First-principles data

DFT (PBEsol) gives HfNiAuAl(10-10) surface (space group P-3m1) (film thickness 11.0 Å) an electronic DOS in a window of about ±0.2 eV centered on the Fermi energy of 0.625 states/eV per atom.